DFT results

compound & symmetry & case & method & remark & result \\
\hline
SrPd$_{2}$AsP$_{3}$ & Imm2 & -0.8% (010) biaxial strain & HSE & - & energy relative to the unstrained cell 1.693 meV/atom; mean in-plane stress, positive in tension -1.699 GPa \\
Te$_{2}$O$_{2}$SeS & Pm & -1% (001) biaxial strain & SevenNet-l3i5+D3(BJ) (machine-learned potential) & doubtful: it relaxed to a cell whose proportions differ from the given one's by over 8% & energy relative to the unstrained cell 0.703 meV/atom; mean in-plane stress, positive in tension -0.653 GPa \\
Cs$_{3}$Ag$_{2}$I & P4/mmm & uniaxial strain ε = -3% along [100] & MACE-MPA-0 (machine-learned potential) & - & energy relative to the unstrained cell 2.269 meV/atom; uniaxial stress, positive in tension -0.514 GPa \\
Sb4Se3 & R-3m & +3% biaxial strain in the (0001) plane, other dimensions held & r2SCAN+D3(BJ) & - & energy relative to the unstrained cell 17.48 meV/atom; mean in-plane stress, positive in tension 3.131 GPa \\
IrPtGe2Si2 & R-3m & +2.4% biaxial strain in the (0001) plane & r²SCAN & doubtful & energy relative to the unstrained cell 10.30 meV/atom \\
lutecium & P6$_{3}$/mmc & uniaxial strain ε = -0.75% along [11$\bar{2}$0] & SevenNet-l3i5 (machine-learned potential) & - & energy relative to the unstrained cell 0.195 meV/atom; uniaxial stress, positive in tension -0.285 GPa \\
strontium nickelate & P6$_{3}$mc & -2.25% (11$\bar{2}$0) biaxial strain & PET-OMat-S (machine-learned potential) & - & energy relative to the unstrained cell 7.200 meV/atom; mean in-plane stress, positive in tension -4.278 GPa \\
Ruddlesden-Popper dibarium stannate & - & shear strain of +1.5% between the [110] and [001] directions & PET-MAD-S 1.6 (machine-learned potential) & - & energy relative to the unstrained cell 0.555 meV/atom; shear stress 0.736 GPa \\
In$_{3}$VO$_{7}$ & R3m & (0001) plane strained biaxially by +2%, remaining dimensions unchanged & PET-MAD-S 1.6+D3(BJ) (machine-learned potential) & - & energy relative to the unstrained cell 6.817 meV/atom; mean in-plane stress, positive in tension 3.657 GPa \\
cubic perovskite BaFeO$_{3}$ & - & uniaxial strain ε = +2.4% along [111] & PET-OMat-S (machine-learned potential) & - & energy relative to the unstrained cell 4.667 meV/atom; uniaxial stress, positive in tension 4.652 GPa \\
Sn$_{3}$GeSi$_{8}$ & Cm & uniaxial strain ε = -0.75% along [001] & GFN1-xTB (tight binding) & - & energy relative to the unstrained cell 0.210 meV/atom; uniaxial stress, positive in tension -0.492 GPa \\
Cs$_{2}$NiBrCl$_{5}$ & I4mm & -1.2% (001) biaxial strain & PET-OMat-S (machine-learned potential) & - & energy relative to the unstrained cell 0.460 meV/atom; mean in-plane stress, positive in tension -0.182 GPa \\
A15 V$_{3}$Pd & - & ε = +1.5% along [111], all other strain components zero & PET-OMAD-S (machine-learned potential) & - & energy relative to the unstrained cell 2.815 meV/atom; uniaxial stress, positive in tension 4.430 GPa \\
Ag$_{4}$Cd$_{2}$SiGeS$_{8}$ & Pm & +2% (001) biaxial strain & SevenNet-0 (machine-learned potential) & - & energy relative to the unstrained cell 3.309 meV/atom; mean in-plane stress, positive in tension 1.168 GPa \\
Cd$_{3}$Hg$_{2}$ZnTe$_{6}$ & Cm & (001) plane strained biaxially by +3%, remaining dimensions unchanged & GGA-PBEsol & - & energy relative to the unstrained cell 16.06 meV/atom; mean in-plane stress, positive in tension 2.515 GPa \\
TiFe$_{4}$In & F$\bar{4}$3m & +0.8% (111) biaxial strain & GGA-PBEsol & doubtful & energy relative to the unstrained cell 1.646 meV/atom; mean in-plane stress, positive in tension 2.649 GPa \\
Cr$_{2}$TiW$_{2}$N$_{5}$ & P3m1 & (0001) plane strained biaxially by +2%, remaining dimensions unchanged & PET-OMat-S (machine-learned potential) & - & energy relative to the unstrained cell 14.04 meV/atom; mean in-plane stress, positive in tension 11.34 GPa \\
Mg2Pb3Se3S2 & Imm2 & +1.5% uniaxial strain along [100] & SevenNet-0 (machine-learned potential) & - & energy relative to the unstrained cell 1.103 meV/atom; uniaxial stress, positive in tension 0.930 GPa \\
Ta$_{2}$PdS$_{6}$ & C2/m & +1% (100) biaxial strain & r2SCAN+D3(BJ) & - & energy relative to the unstrained cell 1.530 meV/atom; mean in-plane stress, positive in tension 1.355 GPa \\
Pt5Cu7 & Cm & -1.5% biaxial strain in the (001) plane & MEAM (force field) & - & energy relative to the unstrained cell 2.859 meV/atom; mean in-plane stress, positive in tension -2.381 GPa \\
In$_{5}$C$_{3}$N & P6$_{3}$mc & (10$\bar{1}$0) plane strained biaxially by +1.5%, remaining dimensions unchanged & r²SCAN & - & energy relative to the unstrained cell 5.144 meV/atom; mean in-plane stress, positive in tension 3.399 GPa \\
spinel zinc gallium oxide & Fd$\bar{3}$m & uniaxial strain ε = +1.6% along [001] & PET-OMAD-S (machine-learned potential) & - & energy relative to the unstrained cell 1.173 meV/atom; uniaxial stress, positive in tension 2.192 GPa \\
Ba$_{2}$BiTaO$_{6}$ & C2/m & -1.5% (010) biaxial strain & MACE-MPA-0 (machine-learned potential) & - & energy relative to the unstrained cell 5.399 meV/atom; mean in-plane stress, positive in tension -3.608 GPa \\
CoCu$_{3}$Al$_{6}$ & P3m1 & ε = -1.5% along [1$\bar{1}$00], all other strain components zero & EAM (force field) & - & energy relative to the unstrained cell 1.357 meV/atom; uniaxial stress, positive in tension -1.912 GPa \\
rhombohedral lanthanum cobalt oxide & - & +0.5% (0001) biaxial strain & r²SCAN & - & energy relative to the unstrained cell 0.548 meV/atom; mean in-plane stress, positive in tension 1.825 GPa \\
dimagnesium tricarbide & Pnnm & +1% (001) biaxial strain & r²SCAN & - & energy relative to the unstrained cell 1.597 meV/atom; mean in-plane stress, positive in tension 2.116 GPa \\
nevskite (bismuth monoselenide) & - & shear strain of +3% between the [11$\bar{2}$0] and [0001] directions & r2SCAN+D3(BJ) & - & energy relative to the unstrained cell 1.729 meV/atom; shear stress 0.628 GPa \\
wolframite indium orthotantalate & P2/c & uniaxial strain ε = -3% along [100] & PET-OMat-S (machine-learned potential) & - & energy relative to the unstrained cell 4.632 meV/atom; uniaxial stress, positive in tension -3.898 GPa \\
Ga$_{3}$AlPAs$_{3}$ & P3m1 & -1% (10$\bar{1}$0) biaxial strain & GFN1-xTB (tight binding) & - & energy relative to the unstrained cell 1.600 meV/atom; mean in-plane stress, positive in tension -1.177 GPa \\
Ga$_{2}$Al$_{4}$P$_{3}$Sb$_{3}$ & P$\bar{4}$m2 & -2.4% (001) biaxial strain & MACE-MPA-0 (machine-learned potential) & - & energy relative to the unstrained cell 8.258 meV/atom; mean in-plane stress, positive in tension -2.216 GPa \\
La3Au3Al4Ga2 & Cm & +5.4% shear strain between [001] and [010] & PET-OMat-S (machine-learned potential) & - & energy relative to the unstrained cell 5.542 meV/atom; shear stress 1.470 GPa \\
HgGaCl4 & P-1 & +2.4% uniaxial strain along [100], other dimensions held & r2SCAN+D3(BJ) & - & energy relative to the unstrained cell 0.561 meV/atom; uniaxial stress, positive in tension 0.475 GPa \\